Computed values

* F3LiV (R-3), (0001)-plane biaxial strain: -0.5%: WC largest atomic spin magnetic moment 2.224 μB
* Pd3Au3Sn2 (R3m): DFT-PBE mass per unit volume 13.15 g/cm3, nearest-neighbor distance averaged over all atoms 2.815 angstrom, lattice parameter a 4.642 angstrom, lattice parameter c 23.29 angstrom, mean first-shell distance ⟨R⟩ for the Au site 2.964 angstrom